Simulation summary

DFT (r2SCAN) gives an Al<sub>Y</sub> center in cubic yttrium sesquioxide (Ia-3) (0 charge state, on the yttrium site with 6 oxygen neighbors between 2.25 and 2.33 Å) an average Bader charge of 3 Y atoms 3.8 Å from the defect center of 2.21 e and an average Bader charge of 2 Y atoms 3.9 Å from the defect center of 2.20 e.
rev-vdW-DF2 predicts that Y single atom + V_S(top) + V_S(bottom), same column, in free-standing 1H-TaS<sub>2</sub> monolayer (at its final position after adsorption) has a Q<sub>B</sub>(Y) of 1.54 e, an Y magnetic moment (Hirshfeld) of 0.01 μ_B, a total spin moment of the cell of 0.37 μ_B, a nearest-neighbor Y–S distance of 2.57 Å and a nearest-neighbor Y–Ta distance of 3.04 Å.
DFT (r2SCAN) gives Y substituting for Al at the I2 intrinsic stacking fault on (0001) in aluminium nitride (P6<sub>3</sub>mc) (defect charge of 0) an yttrium Bader net charge at the nearest site to the fault plane of 1.95 e, a d<sub>NN</sub>(Y), site closest to fault plane of 2.159 Å, a Bader charge of Y far from the fault of 1.97 e, a nearest-neighbor distance of Y far from the fault of 2.159 Å and a relaxation volume at a bulk-like site far from the fault plane of 12.8 Å^3.
DFT (r2SCAN) gives Y substituting for Ru at the I2 intrinsic stacking fault on (0001) in elemental ruthenium (P6<sub>3</sub>/mmc) an yttrium Bader net charge at the nearest site to the fault plane of 1.52 e, a d<sub>NN</sub>(Y), site closest to fault plane of 2.791 Å, a Bader charge of Y far from the fault of 1.47 e, a nearest-neighbor distance of Y far from the fault of 2.749 Å and a relaxation volume at a bulk-like site far from the fault plane of 9.9 Å^3.